Computed values

1. TaMoC2 (P-3m1): LDA formation energy from the elements -0.13 eV atom⁻¹
2. tetragonal lead titanate, (001)-plane biaxial strain: -2.4%, cell clamped out of plane: HSE06 calculated band-gap energy 2.79 eV
3. AlBaHSi (P3m1, #156), -1.6% uniaxial strain parallel to [0001]: PBEsol elastic tensor component C33 64.68 GPa, elastic tensor component C44 47.24 GPa, strain energy per atom 0.961 meV/atom, applied uniaxial stress (σ > 0 for tension) -0.887 GPa, Voigt-Reuss-Hill Poisson ratio ν_VRH 0.193, longitudinal wave speed c_L in a polycrystal 5.293 km/s
4. MoSi3C4 (P3m1): PBEsol calculated band-gap energy 0.00 eV
5. fcc aluminum, at p = 2.5 GPa: PBEsol bulk elastic modulus 94 GPa; vs measured: Al (Fm-3m) at ambient pressure: bulk modulus 70 GPa (approximate)
6. HfWC (P3m1): PBEsol (remark: doubtful) ρ_ab (phonon-limited, 300 K) 92.30 μΩ-cm, ρ_ph(300 K) along c 86.06 μΩ-cm, electron-phonon coupling constant λ 0.208, electron mean free path λ (300 K) 5.527 nm
7. AlB2N3 (I-4m2, #119), -1% biaxial strain parallel to (100): PET-OMat-S (machine-learned potential) κ_l,avg (300 K) 181.8 W/mK, κ_L (⊥ c, 300 K) 210.7 W/mK, mean κ_lat of the monoisotopic crystal at T = 300 K 194.9 W/mK
8. MgZn3O4 (Pm-3m): PBE (remark: doubtful: it includes the strain energy of another functional's geometry) formation energy from the elements -1.58 eV atom⁻¹
9. SrRh2 (Fd-3m): PBEsol crystal density 8.790 g/cm³, mean nearest-neighbour distance 2.851 Å, a 7.626 Å, average Rh-site bond length (6 nearest neighbors) 2.696 Å; vs measured: density 8.605 g/cm³ (Cu2Mg type (C15)), a = 7.695 Å (MgCu2 type, sintered under argon)
10. AlAs3B2 (I-4m2, #119): PBEsol elastic tensor component C33 213.1 GPa, elastic tensor component C44 83.71 GPa, Voigt-Reuss-Hill Poisson ratio ν_VRH 0.218, empirically predicted hardness H_V 11.41 GPa, longitudinal wave speed c_L in a polycrystal 6.757 km/s, v_t (polycrystal) 4.056 km/s
11. L10 CdPd: PBEsol θ_D from the mean sound velocity 268.0 K
12. zirconium nitride (Fm-3m, #225), constrained to the ZrC lattice: PBEsol (remark: without LO-TO splitting) highest Γ-point phonon frequency 427 1/cm
13. rock-salt rubidium iodide (Fm-3m, #225): PBE0@PBE calculated smallest direct gap 5.611 eV; vs measured: band gap 6.1 eV (rocksalt)
14. B3InN4 (P-43m, #215): r²SCAN (remark: doubtful) hole eff. mass (directional harmonic avg.) 0.908 m0
15. rock-salt KCl (Fm-3m): LAK calculated band-gap energy 5.82 eV; vs measured: band gap 8.6 eV (rocksalt, 80 K, direct, Γ15(3/2)-Γ1 interband threshold, optical absorption)
16. CsCl-type MgPd (Pm-3m, #221): optB88-vdW mean density of states in a window of roughly ±0.2 eV centred on E_F 0.449 states/eV per atom, average Fermi velocity 8.124 10⁵ m/s, Drude ħω_p (rms average over x, y and z) 7.751 eV, direction-averaged ρλ 8.017 10⁻¹⁶ Ω m²